Computed values

When HgZn3O4 (P3m1) is calculated with PBE, the volume is 14 Å³ per atom.